r2SCAN+rVV10//rev-vdW-DF2 predicts that the step HI* + Cl* → HCl* + I* on Ru(0001) with a preadsorbed Cl coverage of 7.9 nm⁻² (slab area 1.02 × 10⁻¹⁴ cm² per cell) (remark: not checked against measurements; an adsorbed state may be short-lived) has a reaction energy at infinite separation of the adsorbed species of -0.47 eV. r2SCAN+rVV10//rev-vdW-DF2 predicts that CH₃N(CH₃)CHC* → N(CH₃)₂* + CHC* on Al/Ni-terminated NiAl(110) (remark: not checked against measurements) has a reaction energy at infinite separation of the adsorbed species of 0.52 eV. r2SCAN on r2SCAN+rVV10 geometries predicts that the reaction Si-CH3 + H2O → Si-OH + CH4 of one molecule with one Si-CH3 bond in amorphous hydrogenated silicon carbonitride (a-SiCN:H) containing 39 at.% hydrogen (Si₃₆N₂₂C₂₈H₅₄ model) (a single 1.86 Å bond, picked for its low TS energy, between the attacked Si (bound to 3 N, 1 C) and the leaving C (bound to 3 H, 1 Si, angles to the bond 109°, 112°, 113°)) (remark: the same calculation in r2SCAN+rVV10 missed its lab check on reaction energies; the glass is a bond-switching model) has a reaction energy (relative to the gas-phase molecule and pristine glass, by-product in the gas phase, negative if exothermic) of -1.27 eV. optB88-vdW//rev-vdW-DF2 gives dissociation of adsorbed SiFI₂ into SiI₂* and F* on Si-terminated Mo₃Si(110) (remark: not checked against measurements) a reaction energy at infinite separation of the adsorbed species of 0.38 eV. r2SCAN+rVV10 gives the reaction O-[C5H13O2Si]* + Hf(NMe2)4 → O-Hf(NMe2)3* + [C5H13O2Si]NMe2* (Hf(NMe2)4 = tetrakis(dimethylamido)hafnium) at a full inhibitor layer of trimethoxy(propyl)silane (bound by Si(nPr)(OMe)3 + H* → SiC5H13O2* + CH4O; 2.0 per nm²), less one molecule per cell, on amorphous TiO2 with 4.1 OH per nm² (1.46 nm² cell) (remark: not checked against measurements; one patch of a glass that a learned potential made; other bonds change too) a reaction energy with the products still adsorbed, referenced to the separated reactants of -0.63 eV. optB88-vdW//rev-vdW-DF2 predicts that the reaction CHCOH* → CHCO* + H* on Co(0001) (remark: not checked against measurements) has a reaction energy at infinite separation of the adsorbed species of -0.27 eV. optB88-vdW//r2SCAN+rVV10 predicts that the reaction [C5H9O2]* + Hf(NMe2)4 → NMe2* + [C5H9O2]Hf(NMe2)3* (Hf(NMe2)4 = tetrakis(dimethylamido)hafnium) at a full inhibitor layer of pivalic acid (bound by tBuCOOH + OH* → C5H9O2* + H2O; 3.3 per nm²), less one molecule per cell, on a-HfO₂ (6.7 OH/nm²) (1.19 nm² of surface per supercell) (remark: not checked against measurements; in the adsorbed product the ligand only bridges to the surface; one patch of a glass that a learned potential made) has a reaction energy with the products still adsorbed, referenced to the separated reactants of -0.77 eV. r2SCAN+rVV10//rev-vdW-DF2 predicts that Ti(CH₃)₂* → Ti(CH₃)* + CH₃* on N/Ti-terminated TiN(100) (remark: this method puts whole depositions too far uphill) has a reaction energy at infinite separation of the adsorbed species of 1.36 eV.